DFT results

Within GW (G0W0 from r2SCAN), orthorhombic molybdenum(VI) fluoride ([001] axis strained uniaxially by +0.75%) is found to have a computed band gap of 7.62 eV.